crystal; space group; method; energy separation ΔE to the next valence band [eV]
strontium sulfate; P2_1/c; r2SCAN; 0.00
C12H9NO3; P-1; r2SCAN+rVV10; 0.02
Ra2P2S6; P21/c; r2SCAN+rVV10; 0.00
SmKTe2; R-3m; r2SCAN+rVV10; 0.00
Bi2LaIO8; Cmmm; r2SCAN; 0.98
RbLiTlF5; C2/c; r2SCAN; 0.00
SrCsP; P4/nmm; r2SCAN+rVV10; 0.00
InPbCsBr6; P312; r2SCAN+rVV10; 0.49
NaGaTe2O6; Pbca; r2SCAN; 0.00
Tl3KRb2F6; C2/m; r2SCAN; 0.00
AlCsSbH; R3m; r2SCAN+rVV10; 0.00
Ba4Ta2O9; P-3c1; r2SCAN; 0.00
vacancy-ordered double perovskite N2H8TeBr6; -; r2SCAN+rVV10; 0.46
UMgSrO5; C2/c; r2SCAN; 0.07
La2(SO4)3; C2/c; r2SCAN; 0.00
InRb4AsCl12; P4/mmm; r2SCAN+rVV10; 0.11
TiBi2O5; Pnma; r2SCAN; 0.00
Sc2CeK2S6; C2/m; r2SCAN+rVV10; 0.00
TaOBr2Cl; C2/m; r2SCAN+rVV10; 0.02
lisitsynite (KSi2BO6); -; r2SCAN; 0.00
MgSrAsI; R-3m; r2SCAN+rVV10; 0.00
TaGaCaO5; C2/c; r2SCAN; 0.10
Ca5N2Se2; C2/m; r2SCAN; 0.11
C8H8AgF3N4O3S; P-1; r2SCAN+rVV10; 0.48